Sr2CrWO6 in P21/c / HSE06 / high-frequency dielectric constant ε∞ 6.01 / index of refraction (n) 2.45 / birefringence 0.209 / normal-incidence reflectance below the band gap 0.177 / electronic part of the polarisability (αel) 18.1 Å³ per formula unit
Gd(SO4)F in Pnma / r²SCAN and HSE06 / high-frequency dielectric constant ε∞ 2.63 / lattice contribution to the permittivity ε_latt 5.39 / index of refraction (n) 1.62 / birefringence 0.044 / normal-incidence reflectance below the band gap 0.056 / electronic part of the polarisability (αel) 8.04 Å³ per formula unit